Crystal & Case & Theory & Remark & Result \\
\hline
wurtzite aluminum nitride & O$_\text{N}$-V$_\text{N}$ complex, in its lowest form at each charge & DD-r2SCAN & the pair may not be bound; its two charges lie on unlike sites or axes; not checked against measurements & ε(2+/1+) − E$_{v}$ 3.98 eV; pressure coefficient of the (+2/+1) transition level relative to the valence band maximum -2 meV/GPa; shift per unit pressure of the (+2/+1) trap depth measured from the conduction band edge, E$_{C}$ − E$_{T}$ 46 meV/GPa \\
interstitial Mg atom in Si-rich hydrogenated amorphous silicon nitride (a-SiN:H) containing 13 at.% H & mean over cells' lowest sites & r²SCAN & not checked against measurements; the glass is a bond-switching model & ε(2+/0) − E$_{v}$ 0.80 eV \\